{"formula": "tetragonal Ge1 Li2 Ra1 Se4", "sg": "I-42m", "case": "-2.4% uniaxial strain along [100]", "xc": "DFT-r2SCAN", "hole mass (harmonic mean over directions) [m_e]": 0.897, "energy relative to the unstrained cell [meV/atom]": 1.974, "uniaxial stress, positive in tension [GPa]": -1.050}
{"formula": "Ti3Co2PdSi3", "sg": "Cm", "xc": "PET-OMat-S (machine-learned potential)", "volume [Å³ per atom]": 15}
{"formula": "tetragonal As4 Ge1 Si1 Zn2", "sg": "I-42m", "xc": "MACE-MPA-0 (machine-learned potential)", "bulk modulus [GPa]": 64}
{"formula": "tetragonal Nb-W-Al compound NbW6Al", "sg": "P4/mmm", "case": "+0.8% biaxial strain in the (001) plane", "xc": "DFT-r2SCAN", "volume [Å³ per atom]": 16}
{"formula": "rhombohedral Ca1 N1 S3", "sg": "R-3", "xc": "r2SCAN+D3(BJ)", "density of states within about 0.2 eV of the Fermi level [states/eV per atom]": 0.162}
{"formula": "monoclinic Y6ScInN8 (yttrium scandium indium nitride)", "sg": "P2/m", "xc": "DFT (LDA)", "remark": "doubtful: it includes the strain energy of another functional's geometry", "formation energy [eV per atom]": -2.1}
{"formula": "orthorhombic In-Pb compound In7Pb5", "sg": "Pmm2", "case": "+0.75% biaxial strain in the (001) plane", "xc": "DFT-r2SCAN", "longest distance from In to its first shell of neighbours [Å]": 3.724, "strain normal to the (001) plane [%]": -0.944}
{"formula": "monoclinic W-Co-Ni-Rh compound W2Co2NiRh", "sg": "C2", "case": "-0.8% biaxial strain in the (001) plane", "xc": "DFT-PBEsol", "volume [Å³ per atom]": 12}
{"formula": "CaMnAlIn2", "sg": "P4/mmm", "xc": "PET-OMat-S (machine-learned potential)", "remark": "not the ground state", "volume [Å³ per atom]": 24}
{"formula": "monoclinic Tl2BiO5 (thallium bismuth oxide)", "sg": "C2/c", "xc": "DFT (LDA)", "computed band gap [eV]": 0.0}
{"formula": "rhombohedral Ba2 I1 K1 O6", "sg": "R-3", "xc": "SevenNet-l3i5 (machine-learned potential)", "lowest optical phonon at the zone centre (negative if imaginary) [cm⁻¹]": 49.89}
{"formula": "triclinic Au-In-Bi compound Au8In2Bi", "sg": "P-1", "case": "-1.6% biaxial strain in the (100) plane", "xc": "MACE-MPA-0 (machine-learned potential)", "remark": "doubtful", "volume [Å³ per atom]": 21}